Simulation summary

trigonal CoCuAl$_{3}$ (space group P3m1), (11$\bar{2}$0) in-plane biaxial strain of -1%
functional: DFT-PBEsol
length of lattice vector a: 4.015 Å
c lattice constant: 4.847 Å
theoretical density: 4.952 g/cc
mean nearest-neighbour distance: 2.388 Å
d$_{min}$(Al–first shell): 2.356 Å
maximum distance from Al to its first-shell neighbors: 3.066 Å

monoclinic W$_{3}$MoGeSi$_{7}$ (space group Pm), (010) in-plane biaxial strain of -2%
functional: PET-OMat-S (machine-learned potential)
elastic strain energy: 19.38 meV per atom
average in-plane stress (tensile positive): -11.69 GPa

BAs (space group F-43m), on the lattice of BP
functional: TASK
average electron effective mass: 0.27 mₑ

monoclinic Al$_{8}$O$_{8}$TeSe$_{3}$ (space group C2/m), at a pressure of 7.5 GPa
functional: DFT-PBE
remark: doubtful: the gap is so narrow that the bands may be crossed or inverted
calculated lowest direct band-gap energy E$_{dir}$: 0.108 eV

monoclinic ordered Si$_{0.5}$Ge$_{2.5}$N$_{4}$ (space group Pm), (001) in-plane biaxial strain of +2%
functional: DFT-PBE
maximum distance from Ge to its first-shell neighbors: 1.907 Å
(001) out-of-plane strain: -1.620 %

rhombohedral Cs$_{2}$FI (space group R$\bar{3}$m)
functional: DFT-PBE
lowest ω$_{opt}$(Γ) (< 0 if imaginary): 38.38 cm^-1

cubic perovskite barium lithium fluoride
functional: DFT-r2SCAN
volume: 12.6 A^3/atom

trigonal Sc$_{3}$AlIn$_{2}$N$_{6}$ (space group P31m), constrained to the Ga$_{3}$AlIn$_{2}$N$_{6}$ lattice
functional: DFT-r2SCAN
static relative permittivity: 10.4

RhAl3 (space group Pm-3m)
functional: optB88-vdW
volume: 14.8 A^3/atom

VSe2, sheet, +1% biaxial strain in its plane
functional: rSCAN
calculated bandgap energy: 0.53 eV

orthorhombic WAl (space group Cmmm), constrained to the NbAl lattice
functional: AM05
DOS within ~0.2 eV of E$_{F}$: 0.740 states/eV per atom
avg. Fermi velocity v$_{F}$: 5.934 10⁵ m/s

cubic ordered Na$_{0.5}$Li$_{1.5}$S (space group Fd$\bar{3}$m)
functional: DFT-PBE
calculated bandgap energy: 3.35 eV